compound  symmetry  system  method  result
LiIrPb₂O₆  R3, No. 146  Bi substitutional on Pb (site 2 of 2), 1/8 substitution  r²SCAN+SOC  density of states within about 0.4 eV of the Fermi level 0.341 states/eV per atom
Fe₂Nb₂O₇  C2/m, No. 12  -  r2SCAN meta-GGA  magnetic moment 0.73 μB per atom